DFT results

| Crystal | Symmetry | System | Functional | Remark | Result | observed |
|---|---|---|---|---|---|---|
| SnGe11 | Pm | - | MS-PBEl | - | electronic DOS in a window of about ±0.4 eV centered on the Fermi energy 0.048 states/eV per atom | - |
| Ba2Ag3GaAl4 | P-4m2 | Cu substituting for Ag (5-fold site), 16.7% Cu | r2SCAN | doubtful: the cells may differ in a second way, such as a distortion that only some of them made, so their differences needn't come from the stated change | electronic DOS in a window of about ±0.4 eV centered on the Fermi energy 0.522 states/eV per atom | - |
| Mo5Si3 | C2/c, no. 15 | Cu_Si (next to 8 Mo and 2 Si), 1/12 substitution | r2SCAN+rVV10 | - | electronic DOS in a window of about ±0.4 eV centered on the Fermi energy 0.579 states/eV per atom | - |
| UIrSi3 | I4mm | - | r2SCAN | - | electronic DOS in a window of about ±0.4 eV centered on the Fermi energy 0.612 states/eV per atom; spin polarization around the Fermi energy 53.52 %; maximum local spin moment 2.382 μB | - |
| Mg3Sc4Cu | P4/mmm | neutral Mg vacancy (12-fold site), 32-atom cell | HSEsol | - | electronic DOS in a window of about ±0.4 eV centered on the Fermi energy 0.704 states/eV per atom | - |
| C15 NbCr2 | Fd-3m, no. 227 | Si_Cr, 1/16 substitution | r2SCAN+rVV10 | - | electronic DOS in a window of about ±0.4 eV centered on the Fermi energy 0.878 states/eV per atom | - |
| ZrPd2Cu | Pmmn, no. 59 | - | r2SCAN+SOC | - | electronic DOS in a window of about ±0.4 eV centered on the Fermi energy 0.408 states/eV per atom | - |
| Ta8CuN9 | R3m, no. 160 | intermediate defect pair | PBEsol | - | electronic DOS in a window of about ±0.4 eV centered on the Fermi energy 0.269 states/eV per atom; energy of the pair relative to the two isolated defects 0.388 eV | - |
| La2Zn5Al3 | P-4m2, no. 115 | He_i^{0}, 30 atoms/cell | r2SCAN+SOC | - | electronic DOS in a window of about ±0.4 eV centered on the Fermi energy 0.358 states/eV per atom | - |
| L12 Fe3Pt | Pm-3m, no. 221 | - | HISS | - | electronic DOS in a window of about ±0.4 eV centered on the Fermi energy 0.624 states/eV per atom; spin polarization around the Fermi energy -72.91 %; maximum local spin moment 3.330 μB | ordered moment = 2.7 μB (ordered fcc, for Fe) |
| AuCuSi | F-43m, no. 216 | - | r2SCAN | doubtful | electronic DOS in a window of about ±0.4 eV centered on the Fermi energy 0.377 states/eV per atom | - |
| Hf2WTiC4 | R3m, no. 160 | Ti_W^{0}, 32 atoms/cell | BLYP | - | electronic DOS in a window of about ±0.4 eV centered on the Fermi energy 0.239 states/eV per atom | - |
| Nb2Fe | I4/mcm, no. 140 | Co_Fe, 1/8 substitution | WC | - | electronic DOS in a window of about ±0.4 eV centered on the Fermi energy 1.152 states/eV per atom | - |
| Ba3Bi4O12 | Im-3, no. 204 | O_i^{0}, 38 atoms/cell | r2SCAN | - | electronic DOS in a window of about ±0.4 eV centered on the Fermi energy 0.082 states/eV per atom | - |
| Y3PdAuAgIn3 | P3 | neutral Y vacancy, 27-atom cell | HISS | doubtful | electronic DOS in a window of about ±0.4 eV centered on the Fermi energy 0.400 states/eV per atom | - |
| LaInAl | Pnma, no. 62 | Tl_In, 12.5% Tl-doped | r2SCAN | - | electronic DOS in a window of about ±0.4 eV centered on the Fermi energy 0.638 states/eV per atom | - |
| CeTeF | P4/nmm, no. 129 | - | MS-B86bl | - | electronic DOS in a window of about ±0.4 eV centered on the Fermi energy 1.075 states/eV per atom; spin polarization around the Fermi energy 99.25 %; maximum local spin moment 0.950 μB | - |
| TiMo5IrAg | Pmm2, no. 25 | Pb_Ag, 1/4 substitution | TM | - | electronic DOS in a window of about ±0.4 eV centered on the Fermi energy 0.985 states/eV per atom | - |
| Au9Ga2Bi | P6/mmm | - | HSE06 | - | electronic DOS in a window of about ±0.4 eV centered on the Fermi energy 0.243 states/eV per atom | - |
| Tl2LiMnH6 | P-3m1 | - | PBEsol | - | electronic DOS in a window of about ±0.4 eV centered on the Fermi energy 0.235 states/eV per atom; spin polarization around the Fermi energy -97.37 %; Voigt–Reuss–Hill shear modulus 9.45 GPa; VRH Young's modulus 24.64 GPa; stiffness matrix element C11 33.27 GPa; stiffness matrix element C12 9.87 GPa | - |
| ordered Ta0.5Nb0.5As0.5P0.5 | P1, no. 1 | As_P^{0} (site 1 of 2), 24 atoms/cell | PBEsol | - | electronic DOS in a window of about ±0.4 eV centered on the Fermi energy 0.214 states/eV per atom | - |
| BaTeSe2 | P4mm, no. 99 | Y_Ba, 1/8 substitution | rMS-RPBEl | doubtful: the average over energy may be far from the value at the Fermi level itself, and can even change the other way | electronic DOS in a window of about ±0.4 eV centered on the Fermi energy 0.227 states/eV per atom | - |
| LaTa2N4 | Cmcm, no. 63 | - | r2SCAN+SOC | - | electronic DOS in a window of about ±0.4 eV centered on the Fermi energy 0.165 states/eV per atom | - |
| HfAgGe2 | P4/nmm | Sn substituting for Ge (next to 4 Ge and 4 Hf), 1 in 16 | r2SCAN+SOC | - | electronic DOS in a window of about ±0.4 eV centered on the Fermi energy 0.373 states/eV per atom | - |
| NbV4In | F-43m, no. 216 | - | rSCAN | - | electronic DOS in a window of about ±0.4 eV centered on the Fermi energy 1.157 states/eV per atom | - |
| TaWCN | P-6m2, no. 187 | V_Ta^{0}, 32 atoms/cell | r2SCAN | - | electronic DOS in a window of about ±0.4 eV centered on the Fermi energy 0.208 states/eV per atom | - |
| Ca3GaN | Pm-3m, no. 221 | V_N^{0}, 35 atoms/cell | r2SCAN | - | electronic DOS in a window of about ±0.4 eV centered on the Fermi energy 0.655 states/eV per atom | - |
| CoNiPt2Se8 | P1 | - | SOGGA | - | electronic DOS in a window of about ±0.4 eV centered on the Fermi energy 0.356 states/eV per atom | - |
| Pd3Se | P1, no. 1 | V_Pd^{0} (9-fold site), 32 atoms/cell | r2SCAN+rVV10 | - | electronic DOS in a window of about ±0.4 eV centered on the Fermi energy 0.482 states/eV per atom | - |
| SrPtPd2As | C2/m, no. 12 | La_Sr, 1/6 substitution | BEEF-vdW | - | electronic DOS in a window of about ±0.4 eV centered on the Fermi energy 0.465 states/eV per atom | - |
| PuB2C | R-3m, no. 166 | - | SOGGA | - | electronic DOS in a window of about ±0.4 eV centered on the Fermi energy 1.253 states/eV per atom; spin polarization around the Fermi energy 80.26 %; maximum local spin moment 4.595 μB | - |
| SrTiPt2Al | I-4m2, no. 119 | - | HISS | - | electronic DOS in a window of about ±0.4 eV centered on the Fermi energy 0.650 states/eV per atom | - |